Crystal	Theory	Remark	Result
amorphous silver-germanium-antimony-tellurium (9 at.% Ag, 25 at.% Ge, 11 at.% Sb and 55 at.% Te)	r2SCAN with HSE06's shift	a learned potential made the glass; this method failed a lab check: Tauc gap, between like materials	computed Tauc gap 0.481 eV
amorphous germanium-tellurium-selenium (16 at.% Ge, 72 at.% Te and 12 at.% Se)	r2SCAN with HSE06's shift	a learned potential made the glass; this method failed a lab check: Tauc gap, between like materials	computed Tauc gap 0.740 eV
amorphous Zr43Ta37Hf13Si7 oxide	r2SCAN with HSE06's shift	a learned potential made the glass	computed Tauc gap 4.94 eV; optical constant n at 633 nm 2.105
a-Ta12.7Sr12.4Hf10.2O64.7	r2SCAN with HSE06's shift	a learned potential made the glass	computed Tauc gap 5.24 eV; optical constant n at 633 nm 1.923
a-Hf19Al10Zr6.3Si1.9O49.6N13.2	r2SCAN with HSE06's shift	a learned potential made the glass	computed Tauc gap 4.03 eV; optical constant n at 633 nm 2.169
amorphous Si33Te67	r2SCAN with HSE06's shift	a learned potential made the glass; this method failed a lab check: Tauc gap, between like materials	computed Tauc gap 1.30 eV
amorphous Ge17Se63S20	r2SCAN with HSE06's shift	a learned potential made the glass; this method failed a lab check: Tauc gap, between like materials	computed Tauc gap 1.83 eV
a-B24.1Si11.7Y1.9O62.3	r2SCAN with HSE06's shift	a learned potential made the glass	computed Tauc gap 7.28 eV; optical constant n at 633 nm 1.493